Computed values

With r²SCAN, we obtain for MnWF₆ (R3̄) a maximum local spin moment of 4.414 μB.
Calculations on CdMoF₆ (R3̄) (constrained to the ZnMoF₆ lattice) with GGA-PBEsol yield a frequency of the lowest Γ-point optical mode (negative values denote imaginary frequencies) of 113.6 cm^-1.